## the aqueous cleavage of the Ga-P bond of Ga(OH)2(H2O)-PH2 (a cluster model of GaP) by HF2⁻, 3 further explicit waters, etchant at 1 mol/L, a path on which the metal first binds the new group
ωB97M-V/SMD//B3LYP-D4 results
remark: this method missed its lab check; includes the metal's uptake of water; the metal may hold too few waters
relative electronic energy of the product complex (separated reactants set to zero): -106.3 kJ/mol

## aqueous cleavage of the Ti-N bond of Ti(OH)3-NHTi(OH)3 (a cluster model of the oxidised surface of a nitride of Ti) by HF2⁻ with NH4⁺, via initial addition of the incoming ligand to the metal, 1 M etchant as a preformed complex, 3 added explicit waters
ωB97M-V/SMD//B3LYP-D4 results
remark: this method missed its lab check; includes the metal's uptake of water; the metal may hold too few waters; forms with a further bridge, which can be much lower, were left out
relative electronic energy of the product complex (separated reactants set to zero): -189.7 kJ/mol

## Si-H cleavage by HF$_{2}$⁻(aq) in Si(SiH$_{3}$)F$_{2}$-H (cluster model for Si), plus 3 explicit H2O, etchant conc. 1 M, proceeding associatively
ωB97M-V/SMD//B3LYP-D4 results
remark: this method missed its lab check
relative electronic energy of the product complex (separated reactants set to zero): -155.8 kJ/mol

## aqueous cleavage of the Si-H bond of SiH-H on an edge of a ten-atom cage cut from silicon and capped with H, as on a (100) face (a cluster model of silicon) by OH⁻, plus 3 explicit H2O, etchant conc. 1 M, proceeding associatively
ωB97M-V/SMD//B3LYP-D4 results
remark: this method missed its lab check
relative electronic energy of the product complex (separated reactants set to zero): -99.7 kJ/mol

## splitting of the silicon model compound Si(OH)$_{2}$F-SiH$_{3}$ at the Si-Si bond by the F⁻ anion in water, plus 3 explicit H2O, etchant conc. 1 M, proceeding associatively
ωB97M-V/SMD//B3LYP-D4 results
remark: this method missed its lab check
relative electronic energy of the product complex (separated reactants set to zero): -186.6 kJ/mol

## aqueous reaction of H$_{2}$SO$_{4}$ with B(OH)$_{2}$-OSi(OH)$_{3}$ (a model cluster for borosilicate glass) that breaks the B–O bond, 3 more waters included explicitly, 1 mol dm⁻³ etchant with its components already associated, proceeds associatively
ωB97M-V/SMD//B3LYP-D4 results
remark: this method missed its lab check
relative electronic energy of the product complex (separated reactants set to zero): -32.9 kJ/mol

## aqueous-phase reaction of NH$_{3}$ with Si(SiH$_{3}$)F$_{2}$-SiH$_{3}$ (Si cluster model) that breaks the Si-Si bond, plus 3 explicit H2O, etchant conc. 1 M, proceeding associatively
ωB97M-V/SMD//B3LYP-D4 results
remark: this method missed its lab check
relative electronic energy of the product complex (separated reactants set to zero): -173.2 kJ/mol

## HBr attack on an InCl$_{2}$(H$_{2}$O)-PH$_{2}$ cluster representing InP with In–P bond rupture in aqueous medium, via initial addition of the incoming ligand to the metal, 1 M etchant as a preformed complex, 3 added explicit waters
ωB97M-V/SMD//B3LYP-D4 results
remark: this method missed its lab check; includes the metal's uptake of water; the metal may hold too few waters
relative electronic energy of the product complex (separated reactants set to zero): -86.4 kJ/mol

## reaction in water in which HF, acting with H$_{3}$PO$_{4}$, cleaves the Si–O bond of a Si(OH)F$_{2}$-OSiH$_{3}$ cluster used to model SiO$_{2}$, 3 more waters included explicitly, 1 mol dm⁻³ etchant with its components already associated, proceeds associatively
ωB97M-V/SMD//B3LYP-D4 results
remark: this method missed its lab check
relative electronic energy of the product complex (separated reactants set to zero): -31.0 kJ/mol

## Si–N bond cleavage in Si(CH$_{3}$)(OH)$_{2}$-NHSiH$_{3}$ (a cluster model of SiCN) by F⁻ in aqueous solution, plus 3 explicit H2O, etchant conc. 1 M, proceeding associatively
ωB97M-V/SMD//B3LYP-D4 results
remark: this method missed its lab check
relative electronic energy of the product complex (separated reactants set to zero): -63.5 kJ/mol

## aqueous cleavage of the Si-O bond of Si(OH)3-OCH3 (a cluster model of deposited SiO2) by water, +3 explicit H2O, pure H2O, associative
ωB97M-V/SMD//B3LYP-D4 results
remark: this method missed its lab check
relative electronic energy of the product complex (separated reactants set to zero): -46.5 kJ/mol